Computed values

a-InGaZnO4 cooled at a rate of 270 × 10¹² K/s, Zn atom (bonded to 4 O; 2.55 Å from the defect) at an O vacancy holding two H (charge +2; as one H on metal and a hydroxyl; the missing O was bonded to 2 In, 1 Ga and 1 Zn; nearest metals Ga at 1.7 Å, Zn at 2.2 Å, In at 2.3 Å, In at 2.3 Å and In at 3.7 Å); r2SCAN meta-GGA (remark: such values missed their lab check; a learned potential made the glass); ⁶⁷Zn C_Q -36.5 MHz; quadrupole asymmetry parameter η 0.83
amorphous In-Zn oxide (In:Zn = 1:3), Zn atom (bonded to 3 O; to 4 O without the defect; 1.48 Å from the defect) at an O vacancy holding one H (charge -1; as H on metal; the missing O was bonded to 1 In and 3 Zn; nearest metals Zn at 1.5 Å, Zn at 1.7 Å, Zn at 1.8 Å, Zn at 2.6 Å and Zn at 2.9 Å); r2SCAN meta-GGA (remark: such values missed their lab check; a learned potential made the glass; metals trap two of the electrons, and in HSE06 such forms are almost never as stable as charge +1); ⁶⁷Zn C_Q 14.1 MHz; quadrupole asymmetry parameter η 0.89
amorphous 3:1:2 indium-gallium-zinc oxide, Zn atom (bonded to 4 O; 3.77 Å from the defect) at interstitial H (charge +1; as a hydroxyl; nearest metals Zn at 2.2 Å, Ga at 2.5 Å, Ga at 2.8 Å, Zn at 2.8 Å and In at 3.0 Å); r2SCAN meta-GGA (remark: such values missed their lab check; a learned potential made the glass; the sign means little, as η is near 1); ⁶⁷Zn C_Q -17.8 MHz; quadrupole asymmetry parameter η 0.99
amorphous In-Ga-Zn oxide (In:Ga:Zn = 2:1:3), Zn atom (bonded to 4 O at 1.89 to 2.16 Å), defect-free, quenched sample 1; r2SCAN meta-GGA (remark: such values missed their lab check; a learned potential made the glass); ⁶⁷Zn C_Q 33.8 MHz; quadrupole asymmetry parameter η 0.78
amorphous In-Ga-Zn oxide (In:Ga:Zn = 5:1:6), Zn atom (bonded to 4 O; 3.62 Å from the defect) at an O vacancy (charge 0; the missing O was bonded to 2 In, 1 Ga and 1 Zn; nearest metals Ga at 1.6 Å, In at 1.8 Å, Zn at 2.3 Å, In at 2.7 Å and In at 3.5 Å); r2SCAN meta-GGA (remark: such values missed their lab check; a learned potential made the glass); ⁶⁷Zn C_Q -20.3 MHz; quadrupole asymmetry parameter η 0.64
amorphous 4:2:3 indium-gallium-zinc oxide, Zn atom (bonded to 4 O at 1.90 to 2.24 Å), defect-free, melt-quenched sample 6; HSE06 on r2SCAN geometries (remark: such values missed their lab check; a learned potential made the glass; the sign means little, as η is near 1); ⁶⁷Zn C_Q 31.1 MHz
amorphous Ga-Zn mixed oxide with a molar Ga-to-Zn ratio of 1:1, Zn atom (bonded to 4 O at 1.88 to 2.10 Å), defect-free, melt-quenched sample 1; LAK on r2SCAN geometries (remark: such values missed their lab check; a learned potential made the glass); ⁶⁷Zn C_Q -24.1 MHz
amorphous 1:3:2 indium-gallium-zinc oxide, Zn atom (bonded to 5 O; to 4 O without the defect; 2.61 Å from the defect) at interstitial H (charge -1; as a hydroxyl; nearest metals Ga at 2.4 Å, Zn at 2.6 Å, In at 2.9 Å, Zn at 3.0 Å and Zn at 3.0 Å); HSE06 on r2SCAN geometries (remark: such values missed their lab check; a learned potential made the glass; metals trap two of the electrons, and in HSE06 such forms are almost never as stable as charge +1; includes a lasting rearrangement of the glass; the sign means little, as η is near 1); ⁶⁷Zn C_Q 12.3 MHz
amorphous In-Ga-Zn oxide (In:Ga:Zn = 2:1:2), Zn atom (bonded to 4 O; 3.41 Å from the defect) at an O vacancy holding two H (charge 0; as two H on metals; the missing O was bonded to 3 In and 1 Ga; nearest metals Ga at 1.9 Å, In at 2.3 Å, In at 2.6 Å, In at 2.6 Å and Ga at 3.3 Å); LAK on r2SCAN geometries (remark: such values missed their lab check; a learned potential made the glass); ⁶⁷Zn C_Q 22.3 MHz
amorphous In-Zn mixed oxide with a molar In-to-Zn ratio of 1:2, Zn atom (bonded to 4 O at 1.97 to 2.04 Å) (the lower in coupling of 2 such), defect-free, melt-quenched sample 2; LAK on r2SCAN geometries (remark: such values missed their lab check; a learned potential made the glass); ⁶⁷Zn C_Q -10.6 MHz
amorphous In-Zn mixed oxide with a molar In-to-Zn ratio of 1:1, Zn atom (neighbours O at 1.89, 1.93 and 1.99 Å; H at 1.66 Å; nearest metal Zn at 2.95 Å; 1.66 Å from the defect) at interstitial H (charge -1; as H on metal; nearest metals Zn at 1.7 Å, In at 1.9 Å, Zn at 2.5 Å, Zn at 3.2 Å and In at 3.3 Å); r2SCAN meta-GGA (remark: such values missed their lab check; a learned potential made the glass; usually not the lowest form at this charge); ⁶⁷Zn C_Q 20.6 MHz; quadrupole asymmetry parameter η 0.45
amorphous 3:2:1 indium-gallium-zinc oxide, Zn atom (bonded to 4 O; 3.76 Å from the defect) at an O vacancy (charge 0; the missing O was bonded to 2 In and 1 Ga; nearest metals In at 1.7 Å, In at 1.8 Å, Ga at 2.4 Å, In at 3.0 Å and Ga at 3.4 Å); LAK on r2SCAN geometries (remark: such values missed their lab check; a learned potential made the glass); ⁶⁷Zn C_Q 21.1 MHz